Calculated properties

RbLaS2 (R-3m), (11-20) surface, 8.5 Å film by r²SCAN → VBM depth below vacuum 4.51 eV
NaBi3O4Br2 (Amm2), (110) surface, 5.9 Å film by HSE06 → VBM depth below vacuum 5.54 eV
ordered GaSe0.75S0.25 (C2/m, monoclinic), atomically thin sheet, 2 monolayers by r²SCAN+rVV10 → VBM depth below vacuum 5.88 eV
(001)-oriented Zr2N2O surface (C2/m, monoclinic), 12.2 Å slab by PBEsol → VBM depth below vacuum 5.40 eV
(110)-oriented Ga2SiS surface (I-42d, tetragonal), 7.8 Å slab by r²SCAN → VBM depth below vacuum 5.35 eV
LaOH (R-3m), (11-20) surface, 8.0 Å film by PBEsol → VBM depth below vacuum 4.02 eV
(010)-oriented Zn2CdRb2S4 surface (C2/m, monoclinic), 3.9 Å slab by PBEsol → VBM depth below vacuum 4.45 eV
(010)-oriented ordered Ga0.2Al0.8P0.8As0.2 surface (Cm, monoclinic), 7.8 Å slab by HSE06 → VBM depth below vacuum 6.11 eV